* Li2Ni3TeO8 [C2/m]: r²SCAN+U cell volume per atom 10 Å³ per atom
* Rb3Tl3CdBr8 [R-3m]: r²SCAN+rVV10 ⟨V_Bader⟩(Rb) 28.7 Å3, ⟨V_Bader⟩(Tl) 33.6 Å3, ⟨V_Bader⟩(Cd) 17.5 Å3, ⟨V_Bader⟩(Br) 40.9 Å3
* HfTiCSe [P-3m1]: DFT-r2SCAN color coordinate L* 72, CIELAB a* 1, b* value 14, chroma in the CIE L*a*b* colour space 14
* Ba4Sb4Se11 [Pnnm]: r²SCAN+rVV10 ⟨V_Bader⟩(Ba) 27.6 Å3, ⟨V_Bader⟩(Sb) 24.6 Å3, ⟨V_Bader⟩(Se) 33.4 Å3
* Ba4LaTiNb3O15 [P3m1]: r²SCAN+SOC valence-band spin-splitting energy 0.00 meV, conduction-electron spin splitting 0.00 meV
* Bi2Mo3O12 (dibismuth trimolybdenum dodecaoxide) [C2/c]: r²SCAN shifted to the HSE06 gap threshold energy for direct absorption of 1 per micrometer 3.78 eV, calculated onset–gap separation (E_onset − E_gap) 0.04 eV, threshold energy for direct absorption of 10 per micrometer 3.97 eV, absorption coefficient at 589 nm from direct transitions 0.00 per μm, ideal solar cell efficiency for a 0.5 μm thick absorber with direct absorption only 0.3 %
* NaTi3Bi5 [P6/mmm]: r²SCAN+rVV10 imaginary part of the interband dielectric function at 3 eV 11, imaginary part of the interband dielectric function at 5 eV 7.9
* Gd2Rh5B4 [Fmmm]: DFT-r2SCAN average Bader charge of Gd 1.63 e, average Bader charge of Rh -0.55 e, average Bader charge of B -0.14 e
* Sc8Zn2In [C2/m]: DFT-r2SCAN magnetic moment per atom 0.0 μB per atom
* Na2CaNbF8 [I-4m2]: DFT-HSE06 magnitude of the largest Nb magnetic moment within atomic spheres 0.57 Bohr magnetons
* LiUI4Cl2 [C2]: r²SCAN+rVV10 magnitude of the U spin magnetic moment with spin-orbit coupling 1.15 Bohr magnetons
* C20H32Ag2N6O6P2 [P-1]: r²SCAN+rVV10 oxygen 2p occupation number per atom 4.9, DOS-weighted average of E − E_VBM over occupied O 2p states -3.85 eV, nitrogen 2p occupation number per atom 3.4, DOS-weighted average of E − E_VBM over occupied N 2p states -4.57 eV, hydrogen 1s occupation number per atom 0.6, DOS-weighted average of E − E_VBM over occupied H 1s states -6.19 eV
* C10H17N7O2 [P-1]: r²SCAN+rVV10 carbon 2p occupation number per atom 2.7, DOS-weighted average of E − E_VBM over occupied C 2p states -6.10 eV, hydrogen 1s occupation number per atom 0.7, DOS-weighted average of E − E_VBM over occupied H 1s states -5.99 eV, oxygen 2p occupation number per atom 4.4, DOS-weighted average of E − E_VBM over occupied O 2p states -3.91 eV
* GdMnTeO6 [C2/c]: r²SCAN+U average Bader charge of Gd 2.30 e, average Bader charge of Mn 1.85 e, average Bader charge of Te 3.44 e, average Bader charge of O -1.27 e
* Na5TaS4Cl2 [Amm2]: r²SCAN+rVV10 m*_DOS (electrons) 2.0 m₀, CB effective density of states at room temperature 7e+19 cm⁻³, energy difference between the first and second conduction bands 0.01 eV, hole eff. mass 1.4 m₀, hole DOS effective mass 2.8 m₀, effective density of states in the valence band at room temperature 1.2e+20 cm⁻³
* Rh6AuZn5 [Immm]: DFT-r2SCAN DOS at E_F with SOC 0.77 per eV per atom
* CaCo2SbN [Cmcm]: r²SCAN+SOC orbital moment per Co atom (M ∥ c) 0.069 Bohr magnetons, orbital moment μ_L of Co for b-axis magnetisation 0.044 Bohr magnetons
* Tl2FeHfO6 [R3]: DFT-HSE06 magnitude of the largest Fe magnetic moment within atomic spheres 4.01 Bohr magnetons, magnitude of the largest Tl magnetic moment within atomic spheres 0.17 Bohr magnetons
* La6Ga2NF [Fm-3m]: r²SCAN+rVV10 free-carrier plasma energy without interband screening 3.39 eV, energy of the lowest-lying plasmon 8.46 eV, plasmonic quality factor −ε_1/ε_2 at 633 nm 0.48, solar absorptivity of the opaque material 40 %, daylight transmittance of a 10 nm film 26 %, mean interband ε″ (800–2500 nm) 30
* Pt2RhIn [I4/mmm]: DFT-r2SCAN magnetic moment per atom 0.3 μB per atom
* MgPd2Ag6 [C2/m]: DFT-r2SCAN Mg–Pd nearest-neighbor distance 2.79 Å, shortest Ag–Ag bond length 2.82 Å, Pd–Ag nearest-neighbor distance 2.84 Å
* Fe2In2O7 [Fd-3m]: r²SCAN+U ω_p 2.10 eV, rms Fermi velocity ⟨v_F²⟩^(1/2) 3.59 ×10⁵ m/s, resistivity–mean free path product (ρλ) 41.9 ×10⁻¹⁶ Ω m², transport spin polarization P_t 100 %
* Na4CaGe2Se6 [C2]: r²SCAN+rVV10 electron effective mass at 8° from [101] 0.46 m₀, effective mass of electrons along the crystallographic b axis 0.58 m₀, conduction-band effective mass along the [10−1] axis 3.7 m₀
* CsTl4Sb2 [Cmmm]: r²SCAN+rVV10 shortest Sb–Sb bond length 2.89 Å, Tl–Sb nearest-neighbor distance 3.21 Å, Cs–Sb nearest-neighbor distance 3.90 Å